Simulation summary

Q: What does r²SCAN give for orthorhombic Nd2Pt3P (Fmmm)?
A: The shear modulus G is 38 GPa and the Young's modulus of elasticity is 103 GPa.